We ran r²SCAN on ZrTiAs in I4/mmm and found that its B_0 is 145 GPa.

We ran r2SCAN+U+rVV10 on Mn₅(TeO₃)₄Cl₂ in P2₁/c and found that its B_0 is 41 GPa.

When Bi₂Cu₅B₄O₁₄ in P1̄ is calculated with r2SCAN+U, the B_0 is 67 GPa.

We ran r2SCAN+rVV10 on wurtzite indium arsenide and found that its B_0 is 60 GPa. When InAs (4-coordinated, F-43m) is measured, the bulk modulus is 59.2 GPa.

We ran r²SCAN on Li₃AgCl₄ in Pmn2₁ and found that its B_0 is 27 GPa.

We ran r²SCAN on Gd₃Ag₄Cd₂ in Amm2 and found that its B_0 is 73 GPa.

When Sr2Ru3O8 in C2/m is calculated with r2SCAN+U, the B_0 is 127 GPa.

When LiCaMgSiN₃ in C2/m is calculated with r²SCAN, the B_0 is 110 GPa.